Computed values

Formula & Symmetry & System & lab value & Theory & Remark & Result \\
\hline
V4I3Br5 & Cm & - & - & r2SCAN+rVV10 & not the ground state & net magnetic moment 1.00 μB/atom \\
NbTa$_4$Mo & P3m1 & - & - & rMS-RPBEl & - & calculated band gap 0.00 eV \\
RbKAuSb & P2$_1$/m & cell parameters taken from RbKAuAs & - & r2SCAN & doubtful & mean electronic relative permittivity 7.110; long-wavelength refractive index (mean over directions) 2.666 \\
K2NiF4-type dicalcium silicate & I4/mmm & (100) plane strained biaxially by -1% & unstrained Ca2SiO4 (β (larnite), P21/c): refractive index = 1.715 (at 589 nm) & PBEsol & - & lowest optical phonon at the zone centre (negative if imaginary) 197.1 cm⁻¹; mean electronic relative permittivity 3.798; long-wavelength refractive index (mean over directions) 1.949 \\